Calculated properties

crystal & symmetry & method & remark & result \\
\hline
tetragonal Mn$_2$Si$_2$Sm & I4/mmm, #139 & DFT-r2SCAN & 4f moments left out & largest atomic moment 3.35 μB; magnetisation 0.00 T; size of the spin polarisation at Fermi level 0.00 %; lead of parallel spins over the best other order -69 meV per magnetic atom \\
tetragonal Au$_5$BeSb$_3$V & P4/mmm, #123 & r2SCAN+rVV10 & the magnetic order is undecided & largest atomic moment 2.12 μB; magnetisation 0.00 T; size of the spin polarisation at Fermi level 0.00 %; lead of parallel spins over the best other order -1 meV per magnetic atom \\
tetragonal BaCoO$_4$Pt & P4/mbm, #127 & r2SCAN+U & the magnetic order is undecided & largest atomic moment 1.79 μB; magnetisation 0.00 T; size of the spin polarisation at Fermi level 0.00 %; lead of parallel spins over the best other order -1 meV per magnetic atom \\
rhombohedral Ba$_2$Ni$_2$O$_5$ & R32, #155 & DFT-HSE06 & - & largest atomic moment 1.91 μB; magnetisation 0.00 T; lead of parallel spins over the best other order -76 meV per magnetic atom \\
tetragonal K$_4$Nb$_5$O$_{36}$Sr$_8$V$_7$ & I$\bar{4}$m2, #119 & DFT-r2SCAN & - & largest atomic moment 1.19 μB; magnetisation 0.00 T; lead of parallel spins over the best other order -16 meV per magnetic atom \\
rhombohedral CrF$_6$Mo & R$\bar{3}$, #148 & r2SCAN+U & - & largest atomic moment 2.38 μB; magnetisation 0.00 T; lead of parallel spins over the best other order -8 meV per magnetic atom \\
orthorhombic BaF$_6$MgV & Pbcn, #60 & r2SCAN+U & the magnetic order is undecided & largest atomic moment 2.22 μB; magnetisation 0.00 T; lead of parallel spins over the best other order 0.0 meV per magnetic atom \\
trigonal PdSb$_3$V$_3$ & P3, #143 & r2SCAN+rVV10 & - & largest atomic moment 2.18 μB; magnetisation 0.00 T; size of the spin polarisation at Fermi level 0.00 % \\